{"formula": "intermediate for breaking the Ga-N bond of Ga(OH)2(H2O)-NHGa(OH)2(H2O) by HF with H3O⁺ in water, with Ga(OH)2(H2O)-NHGa(OH)2(H2O) as a cluster model of GaN", "case": "3 further explicit waters, etchant at 1 mol/L, its parts already together, a path on which the metal first binds the new group; at this point: with the bond whole and a new group other than water on the metal", "xc": "ωB97M-V/SMD//B3LYP-D4", "Ga-N Wiberg bond order (bond to the leaving group)": 0.50, "Ga-F Wiberg bond order (new bond)": 0.53}
{"formula": "the second transition state in the aqueous cleavage of the Ga-N bond of Ga(OH)F(H2O)-NHGa(OH)2(H2O) (a cluster model of GaN) by HF2⁻", "case": "3 further explicit waters, etchant at 1 mol/L, a path on which the metal first binds the new group; at this point: Ga-F forms", "xc": "ωB97M-V/SMD//B3LYP-D4", "Ga-N Wiberg bond order (bond to the leaving group)": 0.55, "intrinsic atomic orbital charge on the central Ga [e]": 1.40, "intrinsic atomic orbital charge on the leaving N [e]": -0.95, "Ga-F Wiberg bond order (forming bond)": 0.10}
{"formula": "GaCl2(H2O)-NHGa(OH)2(H2O) cluster model of GaN at the second transition state of gallium–nitrogen bond scission by HF2⁻ in aqueous medium", "case": "3 further explicit waters, etchant at 1 mol/L, a path on which the metal first binds the new group; at this point: Ga-F forms and 2 H transfers", "xc": "ωB97M-V/SMD//B3LYP-D4", "Ga-N Wiberg bond order (bond to the leaving group)": 0.56, "intrinsic atomic orbital charge on the central Ga [e]": 1.06, "intrinsic atomic orbital charge on the leaving N [e]": -0.94, "Ga-F Wiberg bond order (forming bond)": 0.12}